DFT results

When Y4PtSe2S [P2/m] is calculated with r²SCAN, the mean Y Bader volume is 15.6 Å^3, the mean Pt Bader volume is 34.8 Å^3, the mean Se Bader volume is 32.2 Å^3 and the mean S Bader volume is 28.3 Å^3. When C13H12N2O2 [P-1] is calculated with r2SCAN+rVV10, the mean C Bader volume is 8.6 Å^3, the mean H Bader volume is 6.5 Å^3, the mean O Bader volume is 13.4 Å^3 and the mean N Bader volume is 22.2 Å^3. We ran r²SCAN on Ti4RuRh3 [P4/mmm, tetragonal] and found that its mean Ti Bader volume is 9.4 Å^3, its mean Ru Bader volume is 20.0 Å^3 and its mean Rh Bader volume is 19.8 Å^3. We ran r²SCAN on Ag3O2(CO3)2 [P21/c, monoclinic] and found that its mean Ag Bader volume is 16.0 Å^3, its mean C Bader volume is 3.3 Å^3 and its mean O Bader volume is 14.8 Å^3.